{"compound": "hydroxyl-terminated bixbyite Y2O3(111) with 3.1 bridging OH groups per square nanometer", "system": "surface O atom (bonded to 3 Y, and to Hf of the adsorbate; 0.5 Å below the adsorbate-free surface's top heavy atom) beside the adsorbed product of the step O-H* + HfCl4 → O-HfCl3* + HCl, adsorbed at an areal density of 0.52/nm²", "method": "r²SCAN+rVV10", "remark": "the product may have lower forms", "min. O-Y bond distance [Å]": 2.33, "longest O–Y bond length [Å]": 2.47, "O–Hf(ads) bond length [Å]": 1.94}